First-principles data

r2SCAN+U run on orthorhombic CrGd2SbO7 (Imma) finished: V/N = 12.3 Å³ per atom
r2SCAN run on monoclinic Zn7Rh4La3 (C2/m) finished: CIELAB lightness L* = 79, color coordinate a* = 0.00, CIE 1976 b* coordinate = 1, CIELAB chroma = 1
r2SCAN run on orthorhombic Sn4InCa (Cmmm) finished: magnitude of CQ(In) = 134 MHz, highest nuclear quadrupole resonance frequency of indium = 21.8 MHz
HSE06 run on triclinic CoSb2O3I2 (P-1) finished: max abs(m) in Co atomic spheres = 2.52 μB
r2SCAN+rVV10 run on tetragonal TaIn2Cl6 (I4/mmm) finished: basal-plane hole effective mass = 1.4 m0
r2SCAN run on Sc4Mg5Hf (P4/mmm) finished: real part of the dielectric constant at a wavelength of 633 nm = -2.4, ε″(633 nm) = 20
HSE06 run on monoclinic BiSe2 (C2/m) finished: theoretical bandgap = 0.79 eV
r2SCAN run on orthorhombic HfKON (Pca2_1) finished: dNN(Hf–O) = 1.91 Å, dNN(Hf–N) = 2.06 Å, dNN(K–O) = 2.65 Å
r2SCAN+rVV10 run on trigonal Bi2Sr2Se5 (P-3m1) finished: energy separation between the two highest valence bands = 0.79 eV
r2SCAN run on monoclinic ZrHf5N5 (C2/m) finished: V/N = 12.7 Å³ per atom
r2SCAN+rVV10 run on RbSnS3 (P-1) finished: centre of gravity of the occupied S 3p states with respect to the top of the valence band = -2.15 eV
r2SCAN run on orthorhombic AuAgYLa (Amm2) finished: dNN(Ag–Au) = 3.03 Å, dNN(La–Au) = 3.12 Å, dNN(Y–Au) = 3.13 Å
r2SCAN run on La2Au4GaSi3 (P-4m2) finished: 5d orbital population per La atom (occupied states) = 2.3, centroid of the occupied La 5d PDOS (EF = 0) = -2.80 eV, 4f orbital population per La atom (occupied states) = 0.2, centroid of the occupied La 4f PDOS (EF = 0) = -2.05 eV, 5d orbital population per Au atom (occupied states) = 9.5, centroid of the occupied Au 5d PDOS (EF = 0) = -5.64 eV
r2SCAN run on orthorhombic Ru6HfSc5 (Immm) finished: Sc-3d N(EF) per eV per Sc atom = 0.42, Hf-5d N(EF) per eV per Hf atom = 0.46, Ru-4d N(EF) per eV per Ru atom = 0.56
r2SCAN+rVV10 run on La2YMgO (P4/mmm) finished: dNN(Y–O) = 2.36 Å, dNN(La–O) = 2.59 Å, dNN(La–Mg) = 3.50 Å
r2SCAN run on tetragonal InZn7La2 (P-4m2) finished: interband ε2 at 3 eV = 11, interband ε2 at 5 eV = 7.9